Computed values

Sc<sub>2</sub>InGaO<sub>6</sub>(10-10) [P-3m1], 11.7 Å thick film; DFT (PBEsol); computed bandgap 2.00 eV